DFT results

## ordered Na1.5Li0.5O (space group Pn-3m, #224)
LDA results
remark: doubtful: the cell and its end members may not have kept one structure
ΔE_mix vs. Fm-3m Li2O and Fm-3m Na2O: 85.31 meV atom⁻¹